| Formula | Case | Theory | WBI of the W–N bond to the leaving group | IAO charge on the central W atom [e] | q_IAO(leaving N) [e] |
|---|---|---|---|---|---|
| the second intermediate in the aqueous cleavage of the W-N bond of WO2(OH)-NHWO2OH (a cluster model of the oxidised surface of a nitride of W) by HO2⁻ (keeping its O-O bond) | 3 further explicit waters, etchant at 1 mol/L, a path on which the metal first binds the new group; at this point: with the bond whole and a new group other than water on the metal | ωB97M-V/SMD//B3LYP-D4 | 0.52 | 2.05 | -0.98 |